{"compound": "Sn₇STe₆", "space_group": "C2/m, no. 12", "method": "PET-OMAD-S (machine-learned potential)", "bulk elastic modulus [GPa]": 45}
{"compound": "MgAgAs-type ErNiSb", "system": "-1% biaxial strain in the (110) plane", "method": "DFT-r2SCAN", "density of states within about 0.2 eV of the Fermi energy [states/eV per atom]": 1.946, "mean carrier speed at the Fermi energy [10⁵ m/s]": 0.160, "spin polarization near E_F [%]": -99.20, "highest spin magnetic moment among all atomic sites [Bohr magnetons]": 2.948, "E(ε) − E(0) [meV per atom]": 2.539, "half-trace of the in-plane stress tensor (compression negative) [GPa]": -2.092}
{"compound": "Pb₃MgS₄ (lead magnesium sulfide)", "space_group": "Cmmm, no. 65", "method": "DFT-PBEsol", "remark": "without LO-TO splitting", "highest optical phonon frequency at Γ [cm^-1]": 260}
{"compound": "Ti3SnSe3Te5", "space_group": "P3m1", "method": "r2SCAN+rVV10", "volume [Å³ per atom]": 27.0}